First-principles data

Crystal  System  Functional  Remark  Valence band offset (GaSe-type AlS's edge minus the polar layer's) [eV]  Valence band edge of GaSe-type AlS relative to the vacuum below the polar layer [eV]  Conduction band offset (GaSe-type AlS's edge minus the polar layer's) [eV]  Conduction band edge of GaSe-type AlS relative to the vacuum below the polar layer [eV]
monolayer GaSe-type AlS on a polar monolayer of CuInP2S6  √3×√3 on 1×1 cells, rotated by 30°, the polar layer strained to fit, the polar layer's dipole away from GaSe-type AlS, which lies on its side without the Cu  HSE06 on r²SCAN+rVV10 geometries  not checked against measurements  0.387  -6.210  0.502  -3.382